Simulation summary

a largely disordered BeHf electrode on a-Al2O3, with 2 O/nm² at the interface was studied in r2SCAN (remark: a learned potential made the glass), where its workfunction of the detached gate metal equals 3.750 eV and its W_sep (unrelaxed) equals 3.640 J/m^2. the Ge(001)–NbC interface was studied in r²SCAN with HSE06 band edges (remark: this method failed its lab check), where its n-type barrier height equals 0.57 eV and its p-type barrier height equals 0.08 eV. P4/mmm MnPt(110) on R-3m RbDyS2(0001) was studied in r²SCAN+rVV10 with HSE06 band edges (remark: this method failed a lab check: a barrier's change between two metals on one substrate; 4f levels left out), where its n-type barrier height equals 2.86 eV and its p-type barrier height equals 0.28 eV. P63/mmc GaSe(0001) on Fm-3m K2S(111) was studied in r²SCAN+rVV10, where its work of separation (WoS) equals 0.19 J/m^2, its shortest interatomic distance across the interface equals 3.32 Å and its interfacial dipole equals 1.09 eV. Er on 4H-SiC(0001) was studied in r2SCAN, where its interface energy equals 0.47 J/m^2. Within r²SCAN+rVV10 with HSE06 band edges, an AuSn(10-10) (P63/mmc) contact to AlInN2(010) (Pmc21) [wurtzite (10-10)] (remark: this method failed a lab check: a barrier's change between two metals on one substrate) is found to have an n-type barrier height of 0.65 eV and a p-type barrier height of 1.86 eV. a Ni3Hf electrode on a-ZrO2 was studied in r2SCAN (remark: a learned potential made the glass; this method failed a lab check: effective work function on HfO₂), where its effective work function (EWF) equals 4.016 eV. AlInN2(100) (Pmc21) [wurtzite (11-20)] covered by Sc5Ge3(10-10) (P63/mcm) was studied in r²SCAN+rVV10 (remark: this method failed a lab check: work of separation), where its work of separation (WoS) equals 3.10 J/m^2. Within r2SCAN, a Ni electrode on a-ZrO2 (remark: a learned potential made the glass) is found to have a workfunction of the detached gate metal of 4.381 eV and a W_sep (unrelaxed) of 1.944 J/m^2. Within r²SCAN with HSE06 band edges, the 6H-SiC(000-1)–ErSi interface (remark: this method failed its lab check; 4f levels left out) is found to have an n-type barrier height of 1.95 eV and a p-type barrier height of 0.96 eV. Within dielectric-dependent PBE0, a-Sn2Ta2O9 on top of GaN (remark: a learned potential made the glass) is found to have a calculated forbidden gap width of the dielectric of 4.575 eV. Ir(100) (Fm-3m) covered by C(100) (Fd-3m), which rearranged was studied in r²SCAN+rVV10 (remark: this method missed its lab check), where its high-frequency relative permittivity ε_∞ of the film normal to the interface equals 5.83.